The (100) surface of Li₃SbO₄ in P2/c was studied in r2SCAN, where its γ_surf equals 0.82 J/m^2.
Within r2SCAN, AgMg2InS4 in Cm is found to have a shear modulus μ of 17 GPa and an elastic modulus of 47 GPa.
The (110) surface of BaB6 in Pm-3m was studied in r2SCAN, where its γ_surf equals 2.27 J/m^2.
zinc blende MgSe was studied in at 0 K, r²SCAN, where its maximum clamped Pockels coefficient r^S equals 0.15 pm/V, its largest clamped electro-optic figure of merit n³r/ε with ε along the field equals 0.20 pm/V and its maximum clamped electro-optic figure of merit n³r equals 1.4 pm/V.